Simulation summary

reaction Mo(CO)5(PF3)(g) + e⁻ → Mo(CO)5(g) + PF3⁺(g) + 2e⁻; PBE0-D3(BJ)//ωB97X-D3(BJ) (remark: not checked against measurements); thermochemical reaction threshold ΔE(0 K) 12.83 eV
polar orthorhombic Hf0.5Zr0.5O2 whose cation sites are 6.25% La and 3.12% Ce, with 1.56% of the O sites vacant to compensate, stress-free, one quasi-random Zr15Hf14La2CeO63 cell, single domain, axis 1 the long one and 3 along the polarization as counted from fluorite; r2SCAN+rVV10; electronic (clamped-ion) part of the piezoelectric coefficient e33 0.58 C/m²; internal-strain contribution to the piezoelectric constant e33 -2.10 C/m²; C33 (clamped-ion) 420 GPa